Formula & System & Theory & Remark & Result \\
\hline
hydroxylated monoclinic HfO2(-111), with 2.3 terminal OH and 2.3 bridging OH per nm² & band of the skeletal bend at Hf bonded to five O (mixed with the Hf-O stretch of O bonded to C and two Hf; 2 modes per cell) at the reacting site after the step O-H* + Hf(OMe)4 → O-Hf(OMe)3* + MeOH, 1.3 nm² cell & PBEsol & not checked against measurements; the product may have lower forms; less sure, as it couples to atoms that were held & infrared intensity (per cell, field normal to the surface) 15 km/mol \\
α-cristobalite SiO2(101) surface with 4.9 single silanol groups per nm² & band of the scissor of CH2 bonded to two C (mixed with the bend of CH bonded to two C and Ir; C-C stretch of CH bonded to two C and Ir; 5 modes per cell) at the reacting site after the step O-H* + Ir(EtCp)(cod) → O-Ir(cod)* + EtCpH (cod = 1,5-cyclooctadiene), simulation cell of 1.6 nm² & r2SCAN+rVV10 & not checked against measurements; the product may have lower forms & infrared intensity (per cell, field normal to the surface) 6.2 km/mol \\
bare wz-ZnO(10-10) & band of the antisymmetric Zn-O stretch of O bonded to Mo and three Zn (mixed with the antisymmetric Mo-O stretch of O bonded to Mo and three Zn; the higher in wavenumber of 2 such; one mode per cell) at the reacting site after the step MoO2Cl2 → MoO2Cl* + Cl*, simulation cell of 1.3 nm² & PBEsol & not checked against measurements; the product may have lower forms; less sure, as it couples to atoms that were held & infrared intensity (per cell, field normal to the surface) 0.0 km/mol \\
(0001) surface of β-Si3N4 bearing 6.0 NH2 and 6.0 NH per square nanometer & band of the C-C stretch of CH3 bonded to C (mixed with the rock of CH3 bonded to C; the higher in wavenumber of 2 such; 2 modes per cell) at the reacting site after the step N-H* + Hf(NEtMe)4 → N-Hf(NEtMe)3* + HNEtMe, simulation cell of 1.5 nm² & PBEsol & not checked against measurements; the product may have lower forms; rough, from few k-points & infrared intensity (per cell, summed over both in-plane directions) 8.7 km/mol \\
(10-10) face of AlN whose topmost Al atoms each carry one OH and whose topmost N atoms each carry one H & band of the antisymmetric Si-C stretch of CH3 bonded to Si (mixed with the rock of CH3 bonded to Si; 2 modes per cell) at the reacting site after the step O-H* + SiMe3(NMe2) → O-SiMe3* + HNMe2, simulation cell of 0.9 nm² & PBEsol & not checked against measurements; the product may have lower forms & infrared intensity (per cell, field normal to the surface) 0.0 km/mol \\
(2×1) Si(001) with H termination everywhere else & band of the rock of GeH3 bonded to Si (mixed with the motion of the slab's own bonds; 2 modes per cell) at the reacting site after the step Ge2H6(g) → GeH3* + GeH3* (at the two atoms of one dimer (bare Si and bare Sn)), simulation cell of 2.4 nm² & rev-vdW-DF2 & not checked against measurements; the product may have lower forms & infrared intensity (per cell, field normal to the surface) 1.5 km/mol \\
clean Ir(111) & band of the antisymmetric C-H stretch of CH3 bonded to N (2 modes per cell) at the reacting site before the step SiMe3* → SiMe2* + Me* (earlier: SiMe3(NMe2) dissociates at its bond to NMe2), simulation cell of 1.0 nm² & PBEsol & not checked against measurements & infrared intensity (per cell, field normal to the surface) 0.4 km/mol \\
bare W(110) & band of the bend of CH bonded to two C and two W (mixed with the bend of CH bonded to two C and W; the 5th highest in wavenumber of 5 such; one mode per cell) at the reacting site after the step RuCp2 → Ru(C5H5)* + C5H5*, 1.1 nm² cell & r2SCAN+rVV10 & not checked against measurements; the product may have lower forms & infrared intensity (per cell, field normal to the surface) 0.0 km/mol \\
clean Mo(110) & band of the rock of CH3 bonded to three Mo (the higher in wavenumber of 2 such; one mode per cell) at the reacting site after the step InMe3 → InMe2* + Me*, simulation cell of 1.1 nm² & rev-vdW-DF2 & not checked against measurements; the product may have lower forms & infrared intensity (per cell, field normal to the surface) 0.0 km/mol \\
hydrogen-terminated germanium (100)-(2×1) with one hydrogen atom at each end of every dimer & band of the twist of CH2 bonded to C and N (3 modes per cell) at the reacting site after the step Ge-H* + Hf(NEtMe)4 → Ge-Hf(NEtMe)3* + HNEtMe, simulation cell of 1.3 nm² & r2SCAN+rVV10 & not checked against measurements; the product may have lower forms & infrared intensity (per cell, field normal to the surface) 1.5 km/mol \\
hydroxyl-covered (0001) face of alpha-Al2O3 with 15.3 bridged OH groups/nm² & band of the Al-O stretch of OH bonded to two Al and Hf (mixed with the C-C stretch of CH3 bonded to C; one mode per cell) at the reacting site after the step O-H* + Hf(MeCp)2Me(OMe) → O-Hf(MeCp)2(OMe)* + CH4, simulation cell of 1.4 nm² & PBEsol & not checked against measurements; the product may have lower forms & infrared intensity (per cell, field normal to the surface) 5.9 km/mol \\
clean MgO(100) & band of the Si-C stretch of CH3 bonded to Mg and Si (mixed with the symmetric Si-C stretch of CH3 bonded to Si; one mode per cell) at the reacting site after the step SiMe3(NMe2) → SiMe3* + NMe2*, simulation cell of 1.4 nm² & rev-vdW-DF2 & not checked against measurements; the product may have lower forms & infrared intensity (per cell, field normal to the surface) 5.6 km/mol \\
clean Rh(111) & band of the wag of CH2 bonded to C and two Rh (one mode per cell) at the reacting site before the step Et* + H* → C2H6 (earlier: C2H6 dissociates at a bond to H), simulation cell of 1.0 nm² & PBEsol & not checked against measurements & infrared intensity (per cell, field normal to the surface) 0.7 km/mol \\
bare amorphous InGaZnO4 & band of the Al-C stretch of CH3 bonded to Al (one mode per cell) at the reacting site before the step AlMe2* → AlMe* + Me* (earlier: AlMe3 monomer dissociates at its bond to Me), 1.2 nm² cell & r2SCAN+rVV10 & not checked against measurements; one small patch, and a learned potential made the glass & infrared intensity (per cell, field normal to the surface) 3.8 km/mol \\
2×1 Si0.5Ge0.5(001) with an adlayer of hydrogen everywhere but the reacting site & band of the Si-Ge stretch of GeH3 bonded to Si (mixed with the motion of the slab's own bonds; 2 modes per cell) at the reacting site after the step Ge2H6(g) → GeH3* + GeH3* (at the two atoms of one dimer (bare Si and bare Si)), simulation cell of 2.5 nm² & rev-vdW-DF2 & not checked against measurements; the product may have lower forms & infrared intensity (per cell, field normal to the surface) 0.0 km/mol \\
4H-SiC(0001) slab with one OH adsorbed on every first-layer Si atom & band of the O-H stretch of hydrogen-bonded OH bonded to Si (the 2nd highest in wavenumber of 3 such; one mode per cell) at the reacting site after the step O-H* + HfCl4 → O-HfCl3* + HCl, simulation cell of 1.0 nm² & PBEsol & not checked against measurements; an idealized termination; the product may have lower forms & infrared intensity (per cell, field normal to the surface) 270 km/mol \\
Ru(0001), with a quarter layer of O in hcp hollows (2×2) & band of the symmetric In-C stretch of CH3 bonded to In (one mode per cell) at the reacting site after the step InMe3 → InMe2* + Me*, 1.0 nm² cell & rev-vdW-DF2 & not checked against measurements; the product may have lower forms & infrared intensity (per cell, field normal to the surface) 3.2 km/mol \\